Simulation summary

CaTiO3 (perovskite, 8 f.u. cell, 1 Pb in place of Ca), stress-free, space group Pm, pseudocubic axes a ≤ b ≤ c
functional: DFT-PBEsol
remark: not checked against measurements; the perovskite cell's tilts and polarity may come from its cation order; the cell is polar, so this may be a frozen ferroelectric's response; includes local shifts around the defects
point-charge polarization with formal ionic charges: 11.9 μC/cm2

(0001) surface of β-Si3N4 bearing 6.0 NH2 and 6.0 NH per square nanometer, band of the Si-N stretch of NH2 bonded to Si (2 modes per cell) at the reacting site before the step N-HfCl(NH2)2* + NH3 → N-Hf(NH2)3* + HCl (earlier: HfCl4 binds at N-H and loses Cl as HCl, then NH3 replaces the grafted group's Cl with NH2, releasing HCl (twice)), 1.5 nm² cell
functional: rev-vdW-DF2
remark: such values missed their lab check in r2SCAN+rVV10; less sure, as it couples to atoms that were held
intensity-weighted centroid of the harmonic frequencies: 816 1/cm

InGaZnO4 (amorphous, low density, 4.75 g/cm³), Ga atom (neighbours O at 1.83, 1.84, 1.89 and 1.92 Å; nearest metal In at 3.09 Å; 4.25 Å from the defect) at an O vacancy with one H 4.1 Å away (charge 0; as H on metal; the missing O was bonded to 1 In and 2 Ga; the metals nearest to the vacant site are In at 1.7 Å, Ga at 2.3 Å, Zn at 2.3 Å, Zn at 3.8 Å and Ga at 3.8 Å)
functional: LAK on r²SCAN geometries
remark: a learned potential made the glass; this form is never the stable one in HSE06
atomic s spin population ρs in the PAW sphere: 0.002 electrons
p-projected spin density integrated over the atomic PAW sphere: 0.004 electrons
on-site d spin population (PAW sphere): 0.001 electrons

In-Ga-Zn oxide (amorphous, 1:1:2 metal atomic ratio), Zn atom (bonded to 4 O; 2.85 Å from the defect) at an O vacancy holding two H (charge +2; as one H on metal and a hydroxyl; the missing O was bonded to 1 In, 1 Ga and 2 Zn; nearest metals Zn at 2.0 Å, Zn at 2.0 Å, In at 2.2 Å, Ga at 2.4 Å and Zn at 3.4 Å)
functional: DFT (r2SCAN)
remark: not checked against measurements; a learned potential made the glass; without the cell's charged background, about 0.2 eV higher per unit of positive charge; with the core hole its sign may differ
initial-state ΔBE(Zn 1s) vs. the Zn mean in the defect-free film: 0.15 eV
Zn 1s BE shift (initial state only, same atom, defective minus pristine): 0.18 eV

interstitial H near the interface of SiO2 on relaxed Si0.75Ge0.25(001), 8.6 Å into the Si0.75Ge0.25 from interface 1, bonded to 2 Si at charge +1, bonded to 1 Si at charge -1
functional: TASK
remark: one site in one model; a metastable level in HSE06; the same calculation in HSE06 missed its lab check
trap energy ET − EV for the +1/0 transition, with respect to the Si0.75Ge0.25 valence band: 0.57 eV

aqueous ScCl2(H2O)-NHSc(OH)2(H2O) + F⁻ reaction (Sc–N cleavage, ScN cluster model), 3 further explicit waters, etchant at 1 mol/L, a path on which the metal first binds the new group
functional: LC-ωPBE-D3(BJ)/SMD//B3LYP-D4
remark: this method missed its lab check; includes the metal's uptake of water; the metal may hold too few waters; forms with a further bridge, which can be much lower, were left out
free energy of the pre-reaction complex with respect to the isolated reactants at 25 °C: -74.8 kJ mol⁻¹
first transition-state free energy referenced to the reactants at infinite separation (scandium–fluorine bond formation, 25 °C): -47.3 kJ mol⁻¹
relative Gibbs energy ΔG of the intermediate (bond uncleaved, incoming non-water group bound to the metal, 25 °C, separated reactants as zero): -103.9 kJ mol⁻¹
relative Gibbs energy of TS2 (Sc-N cleavage and H transfer, 25 °C, separated reactants = 0): -44.8 kJ mol⁻¹
ΔG(separated reactants → product complex) at 25 °C: -159.7 kJ mol⁻¹

polar orthorhombic (Pca21) ZrO2 with Y on 3.12% of the cation sites and H on 1.56% of the anion sites, stress-free, one quasi-random Zr31YO63H cell, single domain, axis 1 the long one and 3 along the polarization as counted from fluorite
functional: DFT (LDA)
remark: not checked against measurements
piezoelectric strain constant d33: -3.5 pm/V
piezoelectric strain constant d31: -0.4 pm/V
piezoelectric strain constant d32: -2.9 pm/V
piezoelectric strain constant d15: -1.7 pm/V
piezoelectric strain constant d24: 8.8 pm/V
d33,f with in-plane substrate clamping, along c: -4.68 pm/V

Si-Si bond cleavage in SiH(SiH3)2-SiH3 (a cluster model of silicon) by HF2⁻ in aqueous solution, no further explicit waters, etchant at 1 mol/L, direct path with no adduct
functional: r²SCAN-D4/SMD//B3LYP-D4
remark: this method missed its lab check; B3LYP-D4 and ωB97M-V disagree, so the saddle may be misplaced; a lower path may exist; with so few waters the barrier may be far off
Gibbs free energy of activation ΔG‡ at 25 °C for the greatest climb from the reactants or any previously reached minimum: 87.1 kJ mol⁻¹
log10 of the reaction rate per bond in 1/s from the Eyring equation at 25 °C with 1 M etchant: -2.5

F-covered monoclinic ZrO2(-111), 18.0 F atoms/nm², reaction Zr(OCH3)* + F* + CH3OH(g) → Zr(OCH3)2* + HF(g) at a top Zr atom (originally bonded to 6 F; already out on the surface, 6.4 Å from its lattice site), in a rebuilt form of the surface, 1.33 nm² cell
functional: ωB97M-V//r²SCAN+rVV10
remark: not checked against measurements; includes a rearrangement of the surface; the surface has many rebuilt forms, and lower ones may exist; the surface is metastable, as it has a lower form
reaction energy of the ligand uptake step: -0.09 eV

t-phase (P42/nmc) Hf0.5Zr0.5O2 with La and Ce dopants on 6.25% and 3.12% of the cation sites and compensating vacancies on 1.56% of the O sublattice, stress-free, one quasi-random Zr15Hf14La2CeO63 cell
functional: HSE06 on r²SCAN+rVV10 geometries
remark: not checked against measurements
shift of the highest occupied level from its position in the polar Pca2_1 phase, using anion alignment: -0.12 eV
conduction-band offset relative to the polar Pca21 phase (anion-aligned): -0.28 eV

Si(001) with an overlayer of SiO2, Si atom (bonded to 1 S at 2.05 Å and 3 Si at 2.30 to 2.41 Å; bonded to the added S; 0.7 Å into the Si from the interface) at a Si dangling bond (backed by three Si, a model of the Pb1 centre) with added S (charge -1; at the interface) in a stack
functional: PBEsol ΔSCF on HSE06 geometries
remark: atoms' shifts narrowly missed their lab check; one small model of the interface; the frozen core made Si's shifts 12% too large in test molecules
Si 2p chemical shift relative to the same atom in the absence of the defect: -0.57 eV
Si 2p ΔBE, initial-state part (with defect minus without, same atom): -0.48 eV
final-state contribution to the Si 2p core-level shift relative to the same atom without the defect: -0.09 eV

interstitial C near the interface of amorphous Al2O3 on amorphous InGaZn4O7, 1.8 Å into the amorphous InGaZn4O7 from interface 1, bonded to 3 O at charge +4, bonded to 1 O + 2 Zn at charge 0
functional: TASK
remark: one site in one model; a metastable level in HSE06; the glass itself may hold the carrier; the same calculation in HSE06 missed its lab check
thermodynamic charge-state transition energy (+1/0) measured from the valence band top of amorphous InGaZn4O7: 2.24 eV

antipolar Pbca phase of ZrO2 with Nd substituted on 6.25% of the cation sites and 1.56% of the O sites vacant for charge compensation, clamped to the polar phase's (001) plane at +2% biaxial strain, in its own lowest orientation, one quasi-random Zr30Nd2O63 cell
functional: DFT (LDA)
remark: not checked against measurements
shortest cell edge in the pseudocubic setting: 4.932 Å
intermediate edge length of the pseudocubic cell: 5.140 Å
longest pseudocubic lattice parameter: 5.339 Å

monoclinic HfO2 [P21/c], La on Hf's site next to interstitial Cu, charge -1, spin 1/2, about C1 symmetry, nucleus: O with 4 Hf at 2.10 to 2.26 Å, 2.88 Å from the atom with the most spin
functional: r²SCAN on HSE06 geometries
remark: this charge is never the stable one
eQV_zz/h at the ¹⁷O nucleus: -0.69 MHz
integrated spin magnetization in the atom's Voronoi volume: 0.064 electrons

(111) face of bare silver, ordered monolayer of the phosphonic acid C18H39O3P (R-PO(OH)2 → RPO3* + H2, R = octadecyl)
functional: r²SCAN+rVV10 on rev-vdW-DF2 geometries
remark: this kind of calculation missed its lab check
surface density that minimises the energy per adsorbed molecule (3.47, 3.97 and 4.63 compared): 3.47 molecules/nm²

the reaction SiH4* → SiH3* + H* on Ni/Si-terminated NiSi(111) precovered with 1.3 iPr-amd per nm², 1.54 nm² cell, iPr-amd: N,N'-diisopropylacetamidinate
functional: harmonic transition-state theory on optB88-vdW//rev-vdW-DF2
remark: the same calculation in rev-vdW-DF2 missed its lab check on clean surfaces' barriers; any barrier to entering the layer is left out; no saddle was found on the path
log10 of the probability of reaction per impinging gas molecule at 300 °C, provided the layer does not block it: -2.2

hydroxylated wurtzite ZnO(0001) (5.6 bridging OH/nm²), C atom (bonded to O and Mo; one of 5 alike) of intact adsorbed Mo(CO)6, coverage 0.92 per nm²
functional: PBEsol ΔSCF on r²SCAN+rVV10 geometries
remark: its lab check passed, but had no case like this; the slab has an unscreened polarization field; the slab's own field lowers the top's lines by roughly 0.2 eV against the substrate's; a bond of the surface opens
C 1s core-level binding energy (CLBE, from the surface's pre-adsorption vacuum level, aligned to one measured peak): 289.74 eV

amorphous indium-gallium oxide (1:5 In:Ga), O atom (bonded to 3 Ga; 3.74 Å from the defect) at interstitial H (charge +1; as a hydroxyl; nearest metals Ga at 2.3 Å, Ga at 2.5 Å, Ga at 2.6 Å, Ga at 2.7 Å and Ga at 2.9 Å)
functional: DFT (r2SCAN)
remark: not checked against measurements; a learned potential made the glass; without the cell's charged background, about 0.2 eV higher per unit of positive charge; with the core hole its sign may differ
initial-state ΔBE(O 1s) vs. the O mean in the defect-free film: 0.23 eV
O 1s BE shift (initial state only, same atom, defective minus pristine): 0.26 eV

dissociation of adsorbed NbI5 into adsorbed NbI4 and adsorbed I on the Si-terminated (10-12) surface of NbSi2 precovered with 5.2 I per nm², 1.53 nm² cell
functional: r²SCAN+rVV10//rev-vdW-DF2
remark: the same calculation in rev-vdW-DF2 missed its lab check on clean surfaces' barriers; any barrier to entering the layer is left out; only an estimate, as no saddle converged
ETS relative to the gas-phase reactant: -1.21 eV

cubic yttria [No. 206], nearest-neighbor Vac_O–Ge_Y pair, charge 0, spin 1/2, on the Y site with 6 O at a mean 2.28 Å, about C1 symmetry, nucleus: O with 3 Y at 2.14 to 2.23 Å, 3.0 Å from the atom with the most spin
functional: DD-PBE0 on HSE06 geometries
remark: this charge is never the stable one
isotropic ¹⁷O HFCC: -30.7 MHz
axial component of the ¹⁷O hyperfine tensor, (A∥ − A_iso)/2: -5.93 MHz
eQV_zz/h at the ¹⁷O nucleus: -1.53 MHz
integrated spin magnetization in the atom's Voronoi volume: 0.052 electrons

zinc-blende CdTe [F-43m], interstitial Ru
functional: r²SCAN+rVV10 with HSE06 band edges
remark: a lower state may be missing; such peaks were too low in GaN
vertical emission energy for radiative hole capture by the 0 state: 0.78 eV

amorphous Ga2O3 (a-Ga2O3), O atom (bonded to 3 Ga; 2.36 Å from the defect) at an O vacancy (charge +2; the missing O was bonded to 3 Ga; nearest metals Ga at 1.9 Å, Ga at 2.1 Å, Ga at 2.4 Å, Ga at 3.5 Å and Ga at 3.5 Å)
functional: HSE06 on r²SCAN geometries
remark: such values missed their lab check; a learned potential made the glass
¹⁷O NMR quadrupolar coupling parameter C_Q: -4.19 MHz

diffusive transport of oxygen along the Σ3[1-10](111) symmetric tilt GB in tungsten (bcc)
functional: DFT (r2SCAN)
remark: this method missed its lab check
barrier to interstitial diffusion of O along [1-10]: 1.56 eV
barrier to interstitial diffusion of O along [11-2]: 1.56 eV

densified non-crystalline SiO2, reaction Si-O + HCl → Si-Cl + H-O of one molecule with one Si-O bond, at one 1.63 Å bond picked as typical, with the attacked Si bonded to 4 O, and the leaving O to 2 Si at an angle of 124° to the bond
functional: PBE0-D3(BJ) on r²SCAN+rVV10 geometries
remark: not checked against measurements; the glass is a bond-switching model
reactant complex energy with respect to the isolated molecule and the empty glass: 1.39 eV

amorphous indium-gallium oxide (1:2 In:Ga), O atom (bonded to 3 Ga; 2.71 Å from the defect) at an O vacancy holding one H (charge +1; as H on metal; the missing O was bonded to 2 In and 2 Ga; nearest metals Ga at 1.9 Å, In at 2.1 Å, In at 2.3 Å, Ga at 2.5 Å and Ga at 3.7 Å)
functional: DFT (r2SCAN)
remark: not checked against measurements; a learned potential made the glass; the structure isn't a minimum in HSE06; without the cell's charged background, about 0.2 eV higher per unit of positive charge; with the core hole its sign may differ
initial-state ΔBE(O 1s) vs. the O mean in the defect-free film: 0.36 eV
O 1s BE shift (initial state only, same atom, defective minus pristine): 0.05 eV

In-Ga-Zn oxide (amorphous, 1:2:1 metal atomic ratio), O atom (bonded to 1 In, 1 Ga and 1 Zn; 2.90 Å from the defect) at interstitial H (charge -1; as H on metal; nearest metals Ga at 1.6 Å, Zn at 2.6 Å, Ga at 2.8 Å, Zn at 2.9 Å and In at 3.0 Å)
functional: LAK on r²SCAN geometries
remark: such values missed their lab check; a learned potential made the glass; usually not the lowest form at this charge; includes a lasting rearrangement of the glass
¹⁷O NMR quadrupolar coupling parameter C_Q: 3.02 MHz

Si on Ga's site near the interface of amorphous SiO2 on amorphous InGaZnO4, 0.7 Å into the amorphous InGaZnO4 from interface 2, at a site bonded to 4 O
functional: hybrid DFT (HSE06)
remark: one site in one model; shallow levels aren't counted
only stable charge state within the gap of amorphous InGaZnO4: 1 e

reaction Cu(iPr-amd)* → Cu* + iPr-amd* on Al-terminated θ-CuAl2(001) precovered with 16.4 H per nm², 1.83 nm² cell, iPr-amd: N,N'-diisopropylacetamidinate
functional: optB88-vdW//rev-vdW-DF2
remark: the same calculation in rev-vdW-DF2 missed its lab check on clean surfaces' barriers; the surface itself rearranges; the layer rearranges into a higher form than its reference, and a lower one may exist; may include a further rebuilding of the surface; the barrier may be far too high, as the top wasn't joined to the reactant; any barrier to entering the layer is left out; no saddle, as the path falls straight to the products
apparent barrier along the proposed path, referenced to the gas-phase reactant: -2.60 eV

clean (110) surface of copper, band of the antisymmetric C-H stretch of CH3 bonded to Si (6 modes per cell) at the reacting site after the step SiMe3(NMe2) → SiMe3* + NMe2*, 1.1 nm² cell
functional: rev-vdW-DF2
remark: not checked against measurements; the product may have lower forms
out-of-plane IR intensity per cell: 16 km/mol

ZnTe (F-43m) with As on 1.56% of the Te sites (2.8×10²⁰ cm⁻³), periodic array of neutral dopants, at the undoped r2SCAN+rVV10 lattice, no spin-orbit coupling
functional: DFT (r2SCAN)
remark: not checked against measurements
L-valley energy relative to the conduction band minimum in the undoped host: 0.355 eV
doping-induced shift of the L valley relative to the conduction band edge: 0.009 eV

polar orthorhombic (Pca21) ZrO2 with Ga on 12.5% of the cation sites and compensating vacancies on 3.12% of the O sites, (111) film at +2% biaxial strain, one quasi-random Zr28Ga4O62 cell, uniform polarization reversal with oxygen crossing the cation planes, through Pbcm
functional: HSE06 on r²SCAN+rVV10 geometries
remark: not checked against measurements; the polar phase is strongly distorted; includes an atom's hop to another site
energy barrier for polarization reversal: 160.4 meV per formula unit

Co(tmeda)Cl2 + Cl → Co(CH3N(CH3)CH2CHN(CH3)CH3)Cl2 + HCl in the gas phase, tmeda: tetramethylethylenediamine
functional: PBE0-D3(BJ)//ωB97X-D3(BJ)
remark: the same calculation in ωB97M-V missed its lab check on transition metals' reaction enthalpies; spin-contaminated
enthalpy of reaction at 298 K: -50.4 kJ mol⁻¹